DFT results

aqueous cleavage of the Si-O bond of Si(OSiH3)(OH)2-OSiH3 (a cluster model of SiO2) by water (helped by NH4⁺), 3 further explicit waters, etchant at 1 mol/L, associative path by PBE0-D3(BJ)/SMD//B3LYP-D4 (remark: this method missed its lab check) → Gibbs free energy barrier at 25 °C (largest rise from the reactants or any preceding minimum) 89.4 kJ/mol, log10 of the per-bond transition state theory rate in s⁻¹ at 25 °C in 1 M etchant -2.9
hydroxylated alpha-phase Al$_2$O$_3$ (0001) with 15.3 × 10¹⁴ bridging OH groups per cm², surface O atom (bonded to 2 H and 2 Al; donating an H bond to I, donating 2 H bonds to O; level with the adsorbate-free surface's top heavy atom) beside reacted HI (split into I (with no bond to the surface) and H (on O)), coverage 0.73 per nm² by r2SCAN+rVV10 (remark: other products may be lower) → minimum O–H bond length 1.00 Å, largest bonded O–H distance 1.03 Å, minimum O–Al bond length 1.90 Å, largest bonded O–Al distance 2.11 Å, H···O length of the shortest donated hydrogen bond 1.96 Å, H···I distance as donor D in D–H···I 2.19 Å
c-Si, tin at a substitutional site next to interstitial hydrogen, charge 0, spin 1/2, about C3v symmetry, nucleus: Sn with 4 Si at 2.55 to 2.83 Å, part of the defect and with the most spin by PBEsol on HSE06 geometries (remark: this charge is never the stable one; sensitive to the k-mesh; the isotropic part lacks core polarization) → isotropic ¹¹⁹Sn hyperfine coupling constant A$_{iso}$ -994 MHz, ¹¹⁹Sn dipolar hyperfine coupling T (A∥ = a$_{iso}$ + 2T) -172 MHz
reaction LaO(OH)(g) + e⁻ → La(OH)(g) + O⁻(g) by PBE0-D3(BJ)//ωB97X-D3(BJ) (remark: not checked against measurements) → thermochemical threshold at 0 K 5.70 eV
methylated amorphous SiO$_2$ with 2.8 Si-CH$_3$/nm² and 1.4 OH/nm² (model of SiOCH), reaction [C2H3O2]* + Ru(dmbd)(CO)3 → [C2H3O2]Ru(dmbd)(CO)2* + CO (Ru(dmbd)(CO)3 = tricarbonyl(2,3-dimethylbutadiene)ruthenium) at a full inhibitor layer of acetic acid (bound by AcOH + OH* → C2H3O2* + H2O; 0.7 per nm²), 1.45 nm² cell, gas at 10 Pa by transition-state theory on optB88-vdW//r2SCAN+rVV10 (remark: not checked against measurements; from a constrained structure, not a true saddle; one patch of a glass that a learned potential made; the slab may have a lower form; with estimated vibrations) → log10(net TOF / s⁻¹) at 150 °C, without competing reactions -15.5, log10(net TOF / s⁻¹) at 250 °C, without competing reactions -13.0, log10(net TOF / s⁻¹) at 350 °C, without competing reactions -11.4
C1 Si1 in P6$_3$mc, no. 186, recoiling C atom, 4H polytype, on one of the polytype's inequivalent sites, bonded to 4 Si, 192-atom cell at 0 K, kicked about 3° off [11-20], 36° from pointing at a bonded neighbour, on a line that passes 0.2 Å from the C atom 3.1 Å ahead, one trajectory after a recoil of 20.6 eV by r2SCAN molecular dynamics → primary knock-on atom (PKA) kinetic energy E$_k$ at a simulation time of 2.47 fs 17.96 eV, primary knock-on atom (PKA) kinetic energy E$_k$ at a simulation time of 3.72 fs 14.79 eV, primary knock-on atom (PKA) kinetic energy E$_k$ at a simulation time of 5.03 fs 11.52 eV, primary knock-on atom (PKA) kinetic energy E$_k$ at a simulation time of 7.22 fs 9.61 eV, primary knock-on atom (PKA) kinetic energy E$_k$ at a simulation time of 10.72 fs 8.18 eV, primary knock-on atom (PKA) kinetic energy E$_k$ at a simulation time of 16.62 fs 3.39 eV
a-In-Ga-O (cation ratio In:Ga = 3:1), In atom (bonded to 6 O; 3.98 Å from the defect) at an O vacancy holding one H (charge +1; as H on metal; the missing O was bonded to 2 In and 2 Ga; nearest metals Ga at 2.0 Å, In at 2.1 Å, Ga at 2.3 Å, In at 2.7 Å and Ga at 3.3 Å) by r²SCAN (remark: such values missed their lab check, which had only other elements; a learned potential made the glass) → C_Q (e²qQ/h) of ¹¹⁵In 160 MHz, asymmetry parameter η of the electric field gradient tensor 0.34
SiH$_3$SiH$_2$SiH$_2$ coadsorbed with a pre-existing Cp adlayer (1.9 per nm²) on Ni/Si-terminated NiSi(111), 1.54 nm² cell by optB88-vdW//rev-vdW-DF2 (remark: the same calculation in rev-vdW-DF2 missed its lab check on clean surfaces; the clean surface's cell may differ in width) → change in adsorbate binding energy from the clean surface (positive = weakened, negative = strengthened) -0.24 eV
SiCl$_3$F* on Si-terminated Mo$_5$Si$_3$(110) by r2SCAN+rVV10//rev-vdW-DF2 (remark: the same calculation in rev-vdW-DF2 missed its lab check on binding energies) → harmonic-oscillator adsorption free energy at 10 Pa, 200 °C 0.80 eV, harmonic-oscillator adsorption free energy at 10 Pa, 300 °C 1.04 eV, harmonic-oscillator adsorption free energy at 10 Pa, 400 °C 1.27 eV
SiClI$_2$ adsorbed at the Ru/Si-terminated (110) face of CsCl-type RuSi by RPBE//rev-vdW-DF2 (remark: the same calculation in rev-vdW-DF2 missed its lab check) → formation energy ΔE$_f$ with respect to gaseous HCl, SiH$_4$, HI and H$_2$ -2.89 eV
gas-phase BF(OH)⁺ production via e⁻ + BF(OH)$_2$ → BF(OH)⁺ + OH + 2e⁻ by CCSD(T)//ωB97X-D3(BJ) (remark: not checked against measurements) → thermochemical threshold at 0 K 13.98 eV
elementary step CH$_2$CHC* → CHCHC* + H* at the Al/Sc-terminated (111) surface of Al$_3$Sc by harmonic transition-state theory on r2SCAN+rVV10//rev-vdW-DF2 (remark: the same calculation in rev-vdW-DF2 missed its lab check on barriers) → decadic logarithm of the forward rate coefficient in s⁻¹ at 200 °C 7.9, decadic logarithm of the forward rate coefficient in s⁻¹ at 300 °C 8.8, decadic logarithm of the forward rate coefficient in s⁻¹ at 400 °C 9.4, log10 of the reverse reaction rate per site in s⁻¹ at unit coverages and 300 °C 6.2